First-principles data

HgP2 (Pna21), Cd substituting for Hg, 25% Cd by MN15-L => theoretical widest gap near the Fermi level 1.552 eV, theoretical gap between filled and empty levels 1.552 eV